Simulation summary

Formula	Case	Method	Remark	Result
CHCHCHCHCHCH/Rh(100)	-	rev-vdW-DF2	this method missed its lab check	formation energy ΔE<sub>f</sub> with respect to gaseous CH<sub>4</sub> and H<sub>2</sub> 4.24 eV
interstitial H near the interface of Al2O3 on In0.5Ga0.5As(110)	0.3 Å into the amorphous Al2O3 from interface 2, the lower (110) face of In0.5Ga0.5As against Al2O3, bonded to 1 As at charge +1, bonded to 1 As at charge -1, Fermi level at the VBM of In0.5Ga0.5As, against H2 molecules	HSE06 hybrid DFT	one site in one model; includes a wider rearrangement of the stack; not checked against measurements	formation energy of the defect with charge q = -1 1.14 eV
interstitial H atom near the interface of a SiO<sub>2</sub> layer on Si(110)	3.0 Å into amorphous SiO<sub>2</sub> from interface 2, bonded to 1 O at charge +1 and to 1 Si at charge -1, E<sub>F</sub> at the Si VBM, H<sub>2</sub> molecule reference	HISS	one site in one model; not checked against measurements	formation energy of the defect with charge q = +1 0.25 eV
O interstitial (O_i) near the interface, o-Hf<sub>0.5</sub>Zr<sub>0.5</sub>O<sub>2</sub>(100) on a-SiO<sub>2</sub>	1.2 Å into the amorphous SiO2 from interface 1, bonded to 1 O + 1 Si at charge +2, bonded to 1 Hf + 1 Si at charge -2, Fermi level at the VBM of orthorhombic Hf0.5Zr0.5O2, against O2 molecules	r2SCAN meta-GGA	one site in one model; not checked against measurements	formation energy of the defect with charge q = 0 0.86 eV; formation energy of the defect with charge q = -1 2.60 eV
CH<sub>2</sub>CCHC on C/Ir(111) at an C precoverage of 3.9 atoms/nm²	periodic surface cell of 1.03 square nanometres	optB88-vdW//rev-vdW-DF2	the same calculation in rev-vdW-DF2 missed its lab check on clean surfaces; the search may have missed a lower arrangement of the layer	formation energy ΔE<sub>f</sub> with respect to gaseous CH<sub>4</sub> and H<sub>2</sub> 4.58 eV; change in adsorption energy relative to the clean surface (positive = weaker binding) 0.84 eV
CH<sub>3</sub>CH(CH<sub>2</sub>)NC(CH<sub>3</sub>)NCH(CH<sub>3</sub>)CH<sub>3</sub> on a NiSi(010) surface terminated by both Ni and Si atoms (indexed with b < a < c)	-	optB88-vdW//rev-vdW-DF2	the same calculation in rev-vdW-DF2 missed its lab check	formation energy referenced to gas-phase CH<sub>4</sub>, NH<sub>3</sub> and H<sub>2</sub> 4.27 eV
SiHCl2 adsorbed on Si-terminated IrSi(011) (axes b < a < c) precovered with 4.4 PF3 per nm²	periodic surface cell of 1.57 square nanometres	optB88-vdW//rev-vdW-DF2	the same calculation in rev-vdW-DF2 missed its lab check on clean surfaces	formation energy referenced to gas-phase HCl, SiH<sub>4</sub> and H<sub>2</sub> -1.77 eV
Al(N(CH3)2)(iPr-amd) adsorbed on Al-terminated NiAl(100)	iPr-amd: N,N'-diisopropylacetamidinate	r²SCAN+rVV10//rev-vdW-DF2	the same calculation in rev-vdW-DF2 missed its lab check	formation energy ΔE<sub>f</sub> with respect to solid aluminum and gaseous CH<sub>4</sub>, NH<sub>3</sub> and H<sub>2</sub> 5.79 eV
an O vacancy near the interface of HfO2 on Ga-terminated GaAs(001)	0.4 Å into the amorphous HfO2 from interface 2, the lower cation-terminated (001) face of GaAs against HfO2, at a site bonded to 2 Ga + 1 Hf, Fermi level at the VBM of GaAs, against O2 molecules	HISS	one site in one model; not checked against measurements	formation energy of the defect with charge q = +1 4.35 eV; formation energy of the defect with charge q = 0 4.33 eV; formation energy of the defect with charge q = -1 6.41 eV; formation energy of the defect with charge q = -2 8.33 eV
SiHCl2 adsorbed on Co/Si-terminated CoSi(100) precovered with 3.4 CO per nm²	1.17 nm² cell	r²SCAN+rVV10//rev-vdW-DF2	the same calculation in rev-vdW-DF2 missed its lab check on clean surfaces; the slab's lower magnetic state isn't used	formation energy referenced to gas-phase HCl, SiH<sub>4</sub> and H<sub>2</sub> -3.40 eV; change in adsorption energy relative to the clean surface (positive = weaker binding) 0.01 eV
amorphous indium gallium zinc oxide (In:Ga:Zn = 3:1:2 in atomic ratio) with interstitial fluorine	at a site where it rests at charge -1 as a fluoride ion, with F bonded to In at 2.18 Å, Ga at 2.32 Å, In at 2.34 Å, Zn at 2.50 Å, Fermi level at the conduction band minimum, against ½F2	r2SCAN meta-GGA	a learned potential made the glass; not checked against measurements; one site in one model	formation energy at charge -1 -2.78 eV
interstitial O in amorphous In-Ga-Zn oxide (In:Ga:Zn = 2:3:1)	at a site where it rests at charge 0 as a peroxide ion, with O bonded to Ga at 2.09 Å, In at 2.26 Å, In at 2.42 Å, and O bonded to In at 2.18 Å, In at 2.28 Å, Fermi level at the conduction band minimum, against ½O2	r2SCAN meta-GGA	a learned potential made the glass; not checked against measurements, and a related check on crystals missed; one site in one model	formation energy at charge 0 0.67 eV
Al(CH<sub>3</sub>)<sub>2</sub> adsorbed on the mixed aluminum/rhodium-terminated (110) face of RhAl already covered with 3.0 CH<sub>2</sub>CHCH<sub>2</sub> species per square nanometer	periodic surface cell of 1.01 square nanometres	rev-vdW-DF2	this method missed its lab check on clean surfaces	E<sub>form</sub> (ref. Al(s), CH<sub>4</sub>(g), H<sub>2</sub>(g)) -0.23 eV; change in adsorption energy relative to the clean surface (positive = weaker binding) -0.11 eV
interstitial O atom in the vicinity of the a-ZrO<sub>2</sub>/a-Al<sub>2</sub>O<sub>3</sub> interface	0.2 Å into the amorphous Al2O3 from interface 2, bonded to 1 Al + 1 O + 2 Zr at charge 0, bonded to 2 Al + 1 Zr at charge -2, Fermi level at the VBM of amorphous ZrO2, against O2 molecules	HISS	one site in one model; not checked against measurements	formation energy of the defect with charge q = 0 0.70 eV; formation energy of the defect with charge q = -1 3.71 eV
nitrogen vacancy near the a-Al<sub>2</sub>O<sub>3</sub>/a-Si<sub>3</sub>N<sub>4</sub> interface	depth 3.1 Å from interface 2 into amorphous Si<sub>3</sub>N<sub>4</sub>, site bonded to 3 Si, E<sub>F</sub> at VBM(a-Si<sub>3</sub>N<sub>4</sub>), relative to gas-phase N<sub>2</sub> molecules	HISS	one site in one model; not checked against measurements	formation energy of the defect with charge q = +3 -0.44 eV; formation energy of the defect with charge q = 0 4.55 eV; formation energy of the defect with charge q = -1 7.32 eV
interstitial O atom in the vicinity of the a-Al<sub>2</sub>O<sub>3</sub>/a-InGaZn<sub>4</sub>O<sub>7</sub> interface	5.1 Å into the amorphous Al2O3 from interface 1, bonded to 3 Al at charge 0, bonded to 3 Al at charge -2, Fermi level at the VBM of amorphous InGaZn4O7, against O2 molecules	HSE06 hybrid DFT	one site in one model; the defect moves or rebonds away from this site; not checked against measurements	formation energy of the defect with charge q = 0 1.29 eV; formation energy of the defect with charge q = -1 3.18 eV
O interstitial near SiO<sub>2</sub> on polar-face 4H-SiC	2.2 Å into the 4H-SiC from interface 2, the C face, (000-1), of 4H-SiC against SiO2, bonded to 3 Si at charge +2, bonded to 1 C + 2 Si at charge -2, Fermi level at the VBM of 4H-SiC, against O2 molecules	HSE06 hybrid DFT	one site in one model; not checked against measurements	formation energy of the defect with charge q = 0 -0.25 eV
adsorbed CHCHCCHC on the Mo–Si-terminated t-MoSi<sub>2</sub>(110) surface (t = tetragonal)	-	r²SCAN+rVV10//rev-vdW-DF2	the same calculation in rev-vdW-DF2 missed its lab check	formation energy ΔE<sub>f</sub> with respect to gaseous CH<sub>4</sub> and H<sub>2</sub> 6.03 eV
ZrCpCl2 adsorbed on Al-terminated D023-ZrAl3(110)	-	r²SCAN+rVV10//rev-vdW-DF2	the same calculation in rev-vdW-DF2 missed its lab check	formation energy ΔE<sub>f</sub> with respect to solid zirconium and gaseous CH<sub>4</sub>, HCl and H<sub>2</sub> 0.41 eV
OOH(ads) on N(CH<sub>3</sub>)<sub>2</sub>-precovered Mo(110) with a N(CH<sub>3</sub>)<sub>2</sub> areal density of 4.5 × 10^14 cm⁻²	periodic surface cell of 1.12 square nanometres	optB88-vdW//rev-vdW-DF2	the same calculation in rev-vdW-DF2 missed its lab check on clean surfaces	formation energy ΔE<sub>f</sub> with respect to gaseous H<sub>2</sub>O and H<sub>2</sub> 3.43 eV
interstitial Cl in amorphous In-Zn oxide (In:Zn = 2:1)	at a site where it rests at charge -1 as a chloride ion, with Cl bonded to Zn at 2.23 Å, In at 2.79 Å, Fermi level at the conduction band minimum, against ½Cl2	r2SCAN meta-GGA	a learned potential made the glass; not checked against measurements; one site in one model	formation energy at charge -1 -0.52 eV
CH<sub>3</sub>CH<sub>2</sub>O on Ru(0001) with 1.3 dmpd nm⁻² preadsorbed	1.59 nm² cell, dmpd: 2,4-dimethylpentadienyl	optB88-vdW//rev-vdW-DF2	the same calculation in rev-vdW-DF2 missed its lab check on clean surfaces	formation energy referenced to gas-phase CH<sub>4</sub>, H<sub>2</sub>O and H<sub>2</sub> 0.77 eV
O vacancy near the SiO<sub>2</sub>/Al<sub>0.25</sub>Ga<sub>0.75</sub>N interface, polar faces of Al<sub>0.25</sub>Ga<sub>0.75</sub>N	4.4 Å into the amorphous SiO2 from interface 1, the metal face, (0001), of Al0.25Ga0.75N against SiO2, at a site bonded to 2 Si, Fermi level at the VBM of Al0.25Ga0.75N, against O2 molecules	HISS	one site in one model; includes a wider rearrangement of the stack; not converged with the cell's size; not checked against measurements	formation energy of the defect with charge q = +2 -1.03 eV; formation energy of the defect with charge q = +1 1.92 eV
substitutional N on the O site in amorphous Ga-Zn-O (Ga:Zn = 1:2)	O site with Ga–O = 1.85 Å and Zn–O = 2.01, 2.01, 2.10 Å before defect formation, E<sub>F</sub> = E<sub>CBM</sub>, chemical potentials from ½N<sub>2</sub> and ½O<sub>2</sub>	HSE06 hybrid DFT	a learned potential made the glass; not checked against measurements, and a related check on crystals missed; one site in one model; may include the glass's own relaxation	formation energy at charge +1 6.34 eV; formation energy at charge -1 3.14 eV